Simulation summary

| Crystal | System | Method | Remark | Result |
|---|---|---|---|---|
| m-HfO2(-111) carrying 2.3 terminal OH/nm², 2.3 bridging OH/nm² and 2.3 H2O/nm² | reaction O-H* + InMe3 → O-InMe2* + CH4 (first ligand exchange), slab model with a 1.31 nm² lateral cell | transition-state theory on r2SCAN+rVV10 | this method missed its lab check on barriers; other bonds change too | log10 of the surface reaction rate constant in s⁻¹, starting from the adsorbed state, at 100 °C 6.9; log10 of the surface reaction rate constant in s⁻¹, starting from the adsorbed state, at 200 °C 8.3; log10 of the surface reaction rate constant in s⁻¹, starting from the adsorbed state, at 300 °C 9.2; log10 of the surface reaction rate constant in s⁻¹, starting from the adsorbed state, at 400 °C 9.8 |
| otherwise clean Ge(001)-(2×1) surface | reaction Br* + H* → HBr(g) (recombinative desorption) at facing atoms of two dimer rows (Ge-Br and Ge-H), slab model with a 2.56 nm² lateral cell | r2SCAN+rVV10 | not checked against measurements | ΔE to the non-interacting products (reaction energy) 1.83 eV |
| CF2 adsorbed on bare Si(111), with adatoms and rest atoms (2×2) | not dissociated, surface concentration 0.65E14 cm-2 | r2SCAN+rVV10 | the gap nearly closes, so it's sensitive to the cell and method; at best metastable, as a reacted form is lower in r2SCAN+rVV10 | shortest C(adsorbate)-Si(surface) bond length 1.87 Å; largest change in carbon-fluorine bond length on adsorption 0.031 Å |
| an As vacancy near the interface of HfO2 on Ga-terminated GaAs(001) | 1.8 Å into the GaAs from interface 1, the upper cation-terminated (001) face of GaAs against HfO2, at a site bonded to 4 Ga | HISS | one site in one model; the same calculation in HSE06 missed its lab check | spacing of the (q/q−1) and (q+1/q) charge transition levels, U_eff = ε(q/q−1) − ε(q+1/q), at q = +2 -0.50 eV; spacing of the (q/q−1) and (q+1/q) charge transition levels, U_eff = ε(q/q−1) − ε(q+1/q), at q = +1 1.15 eV; spacing of the (q/q−1) and (q+1/q) charge transition levels, U_eff = ε(q/q−1) − ε(q+1/q), at q = 0 -0.04 eV |